## InGaZnO$_{4}$ in the amorphous phase, Zn atom (bonded to 3 O and 1 H; to 4 O without the defect; 1.88 Å from the defect) at an O vacancy holding one H (charge +1; as H on metal; the missing O was bonded to 1 In, 2 Ga and 1 Zn; nearest metals Ga at 1.9 Å, Zn at 2.1 Å, In at 2.3 Å, Ga at 2.5 Å and Ga at 2.9 Å)
HSE06 on r2SCAN geometries results
remark: such values missed their lab check; a learned potential made the glass
zinc-67 quadrupolar coupling C_Q: 31.0 MHz